{"compound": "H-phase Ti2AlN", "method": "r2SCAN", "magnetic moment [μB/atom]": 0.0}
{"compound": "NaAlSi", "space_group": "P4/nmm", "method": "PBE", "magnetic moment [μB/atom]": 0.0}
{"compound": "cassiterite (tin(IV) oxide)", "method": "r2SCAN", "magnetic moment [μB/atom]": 0.0}
{"compound": "SrBNCl2", "space_group": "P-3m1", "method": "r2SCAN+rVV10", "magnetic moment [μB/atom]": 0.0}